TASK run on ScGaAl4N6 (scandium gallium aluminum nitride) [P3m1], neutral Al-site vacancy (site 3 of 4), 36-atom cell finished: calculated widest DOS gap near the Fermi level E_F = 2.243 eV, calculated HOMO-LUMO energy gap ΔE_HL = 0.437 eV
r2SCAN+D3(BJ) run on tin sesquiselenide (Sn2Se3) [P-3m1], two-dimensional (2D) nanosheet, 1 layer finished: calculated bandgap = 0.0 eV
r2SCAN+D3(BJ) run on In3Sn intermetallic [P4/mmm], neutral Sn-site vacancy, 32-atom cell, In-rich (remark: doubtful) finished: E_f = 0.3 eV
r2SCAN+rVV10 run on FeSeS [P213] finished: m_h* (harmonic average over directions) = 3.334 mₑ